Simulation summary

* BaInBi in P3m1: AK13 average electron effective mass 0.21 mₑ